First-principles data

DFT (PBEsol) predicts that a single Cr adatom at a square-microfacet (A-type) step on the Cu(111) surface (remark: the same calculation in r2SCAN+rVV10 missed its lab check on barriers) has a migration barrier on the upper terrace, by hopping of 0.040 eV, a diffusion barrier for hopping along the lower step edge of 0.237 eV, an Ea for step descent by hopping (initial state at the upper step edge) of 0.641 eV, an additional step-edge barrier for hopping down, taken as descent saddle energy minus terrace saddle energy of 0.634 eV, a step-descent barrier by exchange, from the upper step edge of 0.469 eV and an ES barrier for descent by exchange, E_saddle(step) − E_saddle(terrace) of 0.462 eV.

RPBE predicts that a single Cr atom adsorbed at a close-packed step of Au(100) (remark: the same calculation in r2SCAN+rVV10 missed its lab check on barriers) has a migration barrier on the upper terrace, by hopping of 0.651 eV, a diffusion barrier for hopping along the lower step edge of 0.395 eV, an Ea for step descent by hopping (initial state at the upper step edge) of 0.804 eV, an additional step-edge barrier for hopping down, taken as descent saddle energy minus terrace saddle energy of 0.167 eV, a step-descent barrier by exchange, from the upper step edge of 0.182 eV and an ES barrier for descent by exchange, E_saddle(step) − E_saddle(terrace) of -0.455 eV.

RPBE predicts that a single Zr adatom at a square-microfacet (A-type) step on the Re(0001) surface (remark: the same calculation in r2SCAN+rVV10 missed its lab check on barriers) has a migration barrier on the upper terrace, by hopping of 0.124 eV, a diffusion barrier for hopping along the lower step edge of 0.170 eV, an Ea for step descent by hopping (initial state at the upper step edge) of 0.696 eV, an additional step-edge barrier for hopping down, taken as descent saddle energy minus terrace saddle energy of 0.758 eV, a step-descent barrier by exchange, from the upper step edge of 0.790 eV and an ES barrier for descent by exchange, E_saddle(step) − E_saddle(terrace) of 0.851 eV.

r²SCAN+rVV10 gives an individual Pd adatom at the Rh(111) B-step with triangular microfacets (remark: this method missed its lab check on barriers; the slab's magnetism may be an artefact) a migration barrier on the upper terrace, by hopping of 0.146 eV, a diffusion barrier for hopping along the lower step edge of 0.578 eV, an Ea for step descent by hopping (initial state at the upper step edge) of 0.605 eV, an additional step-edge barrier for hopping down, taken as descent saddle energy minus terrace saddle energy of 0.519 eV, a step-descent barrier by exchange, from the upper step edge of 0.567 eV and an ES barrier for descent by exchange, E_saddle(step) − E_saddle(terrace) of 0.480 eV.

RPBE gives a single Mg atom adsorbed at a close-packed step of W(110) (remark: the same calculation in r2SCAN+rVV10 missed its lab check on barriers) a migration barrier on the upper terrace, by hopping of 0.226 eV, a diffusion barrier for hopping along the lower step edge of 0.255 eV, an Ea for step descent by hopping (initial state at the upper step edge) of 0.508 eV and an additional step-edge barrier for hopping down, taken as descent saddle energy minus terrace saddle energy of 0.348 eV.

RPBE predicts that a single Zn adatom at a square-microfacet (A-type) step on the Ni(111) surface (remark: the same calculation in r2SCAN+rVV10 missed its lab check on barriers) has a migration barrier on the upper terrace, by hopping of 0.055 eV, a diffusion barrier for hopping along the lower step edge of 0.251 eV, an Ea for step descent by hopping (initial state at the upper step edge) of 0.214 eV, an additional step-edge barrier for hopping down, taken as descent saddle energy minus terrace saddle energy of 0.174 eV, a step-descent barrier by exchange, from the upper step edge of 0.590 eV and an ES barrier for descent by exchange, E_saddle(step) − E_saddle(terrace) of 0.550 eV.

RPBE predicts that a single Ag adatom at a square-microfacet (A-type) step on the Al(111) surface (remark: the same calculation in r2SCAN+rVV10 missed its lab check on barriers) has a migration barrier on the upper terrace, by hopping of 0.089 eV, a diffusion barrier for hopping along the lower step edge of 0.290 eV, an Ea for step descent by hopping (initial state at the upper step edge) of 0.082 eV, an additional step-edge barrier for hopping down, taken as descent saddle energy minus terrace saddle energy of -0.084 eV, a step-descent barrier by exchange, from the upper step edge of 0.106 eV and an ES barrier for descent by exchange, E_saddle(step) − E_saddle(terrace) of -0.061 eV.

DFT (PBEsol) gives a single Sn adatom at a square-microfacet (A-type) step on the Ir(111) surface (remark: the same calculation in r2SCAN+rVV10 missed its lab check on barriers) a migration barrier on the upper terrace, by hopping of 0.146 eV, a diffusion barrier for hopping along the lower step edge of 0.604 eV, an Ea for step descent by hopping (initial state at the upper step edge) of 0.131 eV and an additional step-edge barrier for hopping down, taken as descent saddle energy minus terrace saddle energy of 0.006 eV.